First-principles data

crystal & space group & case & functional & remark & result & measured \\
\hline
CdMg$_3$S$_3$Te & No. 156 & under biaxial strain of +2% in the (0001) plane & PBEsol & - & hole effective mass (harmonic mean over directions) 0.478 mₑ; E$_{strained}$ − E$_{unstrained}$ 4.825 meV/atom; average in-plane normal stress (+ tensile, − compressive) 1.529 GPa & - \\
ordered W$_{0.5}$Mo$_{0.5}$ & No. 166 & at p = 6 GPa & PBEsol & - & average DOS within approximately ±0.2 eV of the Fermi level 0.751 states/eV per atom; average electron speed at the Fermi level 6.946 10⁵ m/s & - \\
LuMn6Sn4Ge2 & P6/mmm & - & SCAN & - & theoretical VBM–CBM gap 0.00 eV & - \\
ordered Hf$_{0.5}$Ti$_{0.5}$N & No. 187 & - & LDA & doubtful: it includes the strain energy of another functional's geometry & formation energy per atom -2.06 eV per atom & - \\
CaRu$_2$TiO$_6$ & No. 155 & - & PBE & - & density 5.778 g cm⁻³; mean nearest-neighbour distance 1.982 Å; unit-cell parameter a 5.508 Å; lattice parameter c 12.67 Å; mean distance d$_{avg}$ of the 3 nearest atoms from the Ti site 1.927 Å & - \\
Ti$_4$TaGa$_4$Al & No. 12 & - & PBE & - & theoretical VBM–CBM gap 0.00 eV & - \\
Cd3ZnSe4 & P-43m & - & SevenNet-0 (machine-learned potential) & - & G$_{VRH}$ 13.49 GPa; VRH Young's modulus 36.89 GPa; single-crystal elastic constant C11 57.23 GPa; single-crystal elastic constant C12 40.78 GPa; single-crystal elastic constant C44 18.81 GPa; Voigt-Reuss-Hill Poisson ratio ν$_{VRH}$ 0.367 & - \\
w-BN & No. 186 & -2.4% [1$\bar{1}$00] uniaxial strain & GLLB-SC & - & average electron effective mass 0.43 mₑ & - \\
ordered Sn$_{0.25}$Si$_{0.75}$ & No. 160 & under biaxial strain of -0.75% in the (0001) plane & GFN1-xTB (tight binding) & - & volume 24.1 Å3/atom & - \\
lithium niobite (LiNbO$_2$) & - & - & GW (G0W0@PBEsol) & - & theoretical min. direct gap 2.433 eV & - \\
tetragonal BaTiO3 & P4mm & -1% uniaxial strain along [001] & GW (G0W0@PBEsol) & - & theoretical min. direct gap 3.708 eV & unstrained BaTiO3 (tetragonal, P4mm): smallest direct gap 3.05 eV (single crystal, 298 K, from k^2 extrapolation, optical absorption edge) \\
TaWS$_4$ & No. 187 & under biaxial strain of +3% in the (0001) plane & r2SCAN+D3(BJ) & - & average DOS within approximately ±0.2 eV of the Fermi level 0.417 states/eV per atom; E$_{strained}$ − E$_{unstrained}$ 29.03 meV/atom; average in-plane normal stress (+ tensile, − compressive) 7.936 GPa & - \\
AlTaO$_4$ & No. 113 & - & HSE06@PBE & - & theoretical min. direct gap 5.654 eV & - \\
Ti3C2 MXene & P63/mmc & at 6 GPa & PBEsol & - & relative volume change -3.643 % & - \\
Sc$_2$GeSiO$_7$ & No. 8 & - & MACE-MPA-0+D3(BJ) (machine-learned potential) & - & G$_{VRH}$ 59.00 GPa; VRH Young's modulus 156.2 GPa; Voigt-Reuss-Hill Poisson ratio ν$_{VRH}$ 0.324; longitudinal wave velocity of the polycrystalline aggregate 7.757 km/s; transverse acoustic velocity v$_T$ in polycrystalline form 3.958 km/s; Debye temperature derived from elastic moduli 574.6 K & - \\
ordered Mg$_{0.5}$Zn$_{0.5}$O & No. 156 & (0001) biaxial strain, ε$_∥$ = +1.5%, ε$_⊥$ = 0 & PBEsol & without LO-TO splitting & top zone-centre optical mode 508 cm^-1 & - \\
Co$_3$NiSi$_4$ & No. 146 & under biaxial strain of -1.5% in the (0001) plane & PET-OMat-S (machine-learned potential) & - & E$_{strained}$ − E$_{unstrained}$ 6.597 meV/atom; average in-plane normal stress (+ tensile, − compressive) -6.422 GPa & - \\
CsRbMg$_2$Br$_6$ & No. 187 & cell parameters taken from CsRbMg$_2$Cl$_6$ & HSE06@PBE & - & theoretical VBM–CBM gap 5.40 eV & - \\
Sc$_2$YN$_3$ & No. 164 & - & SevenNet-0 (machine-learned potential) & without LO-TO splitting & top zone-centre optical mode 625 cm^-1 & - \\
ordered Mg$_{0.4}$Zn$_{0.6}$O & No. 160 & - & SevenNet-0 (machine-learned potential) & - & formation energy per atom -1.94 eV per atom & - \\
In$_2$Sb$_2$SeTe$_5$ & No. 8 & - & PBEsol & - & formation energy per atom -0.20 eV per atom & - \\
HfMn6Sn6 & P6/mmm & spins alternating (0001) planes & PBEsol & - & volume 16.7 Å3/atom & - \\
Tc$_2$Al & No. 139 & - & PBEsol & - & density 8.966 g cm⁻³; mean nearest-neighbour distance 2.600 Å; unit-cell parameter a 2.952 Å; lattice parameter c 9.470 Å; mean distance d$_{avg}$ of the 14 nearest atoms from the Tc site 2.787 Å & density 8.895 g/cm³ (X-ray), a = 2.977, c = 9.476 Å (MoSi2 type) \\
cubic perovskite BaMoO$_3$ & - & - & r2SCAN & - & volume 13.2 Å3/atom & - \\
Sr$_2$HfZrO$_6$ & No. 123 & - & PBEsol & - & volume 14.0 Å3/atom & - \\
AgCuIn & No. 8 & under biaxial strain of +2% in the (001) plane & PBEsol & - & average DOS within approximately ±0.4 eV of the Fermi level 0.242 states/eV per atom; E$_{strained}$ − E$_{unstrained}$ 2.376 meV/atom; average in-plane normal stress (+ tensile, − compressive) 0.854 GPa & - \\
InAlO$_3$ & No. 155 & - & LDA & - & formation energy per atom -2.62 eV per atom & - \\
SnPtS$_3$Se & No. 156 & under biaxial strain of +0.8% in the (0001) plane & PBE+D3(BJ) & - & volume 21.3 Å3/atom & - \\
SnGeSSe & No. 26 & under biaxial strain of -1% in the (001) plane & rev-vdW-DF2 & - & hole effective mass (harmonic mean over directions) 0.328 mₑ; E$_{strained}$ − E$_{unstrained}$ 1.416 meV/atom; average in-plane normal stress (+ tensile, − compressive) -0.904 GPa & - \\
HfZrVO$_6$ & No. 156 & - & PBEsol & - & density 7.671 g cm⁻³; mean nearest-neighbour distance 2.091 Å; unit-cell parameter a 3.507 Å; lattice parameter c 8.468 Å; mean distance d$_{avg}$ of the 8 nearest atoms from the V site 2.074 Å & - \\
MgAl2TiO6 & P4/mmm & - & SCAN & doubtful: it includes the strain energy of another functional's geometry & formation energy per atom -2.70 eV per atom & - \\
TiNb3C2N2 & R3m & - & PET-OMat-S (machine-learned potential) & without LO-TO splitting & top zone-centre optical mode 664 cm^-1 & - \\